Crystal & Symmetry & System & Theory & C44 [GPa] & Polycrystalline Poisson's ratio ν (Hill average) & Polycrystalline longitudinal sound velocity [km s⁻¹] & Aggregate shear-wave velocity V$_{S}$ [km s⁻¹] & Debye temperature from elastic constants [K] \\
\hline
MgZrCoRh & P$\bar{4}$2m & on the lattice of MgZrRuRh & MACE-MPA-0 (machine-learned potential) & 52.06 & 0.296 & 4.843 & 2.609 & 341.5 \\